Computed values

MgBe2P2 (P-3m1) by r2SCAN+rVV10 => net moment 0.00 μB/atom
LiBiSe2 (R-3m), temperature: 300, bands: hse06, carriers: holes, doping: 19 by strained cells' levels (r2SCAN, without spin-orbit coupling) => holes' deformation potential 2.1 eV
HgCd3In2As2S4 (Pm) by HSE => calculated band gap 0.70 eV
Zr4In2N (I41/amd) by r²SCAN => phonon-limited resistivity at 300 K along the best direction in r2SCAN, with any correction for spin-orbit coupling 112.85 μΩ cm
TaCo3 (P63/mmc) by r²SCAN => energy above competing phases 25 meV/atom, states at Fermi level 0.60 per eV per atom
(310)-oriented Cs$_4$GaAlSb$_4$ surface (Pnma) by r²SCAN => surface energy 0.21 J/m2
Zn$_2$SnP$_2$Te (I$\bar{4}$m2), temperature: 300 by r2SCAN+rVV10 => lattice thermal conductivity along c at 300 K by the Boltzmann equation in r2SCAN 11.17 W/(m K), rise in the lattice thermal conductivity in r2SCAN with dispersion forces at 300 K with one isotope of each element 9.3 %
AlSi$_4$C$_4$N (Cmc2$_1$) by r²SCAN => density 3.23 g/cm³, energy above competing phases 13 meV/atom, cohesive energy 6.30 eV/atom
CsCl-type PdBe, spin-orbit: if heavy by r2SCAN with the coupling to phonons => Sommerfeld coefficient γ in r2SCAN, with any correction for spin-orbit coupling 3.80 mJ/(mol K²)
trifluorosulfonium tetrafluoroborate (P2$_1$2$_1$2$_1$) by rev-vdW-DF2 => density 2.07 g/cm³, energy above competing phases 17 meV/atom
sulfur(IV) oxide (Imm2) by the Bethe-Salpeter equation for an X-ray absorption spectrum (on r2SCAN's bands) => cross-section at the first peak of the O K edge by the Bethe-Salpeter equation 3.03 Mb
β-arsenic(III) telluride by r2SCAN+rVV10 => density 6.22 g/cm³, energy above competing phases 15 meV/atom, cohesive energy 2.70 eV/atom; vs measured: As2Te3 (C2/m): cohesive energy 2.64 eV per atom (heats of formation); As2Te3 (monoclinic, C2/m): density 6.25 g/cm³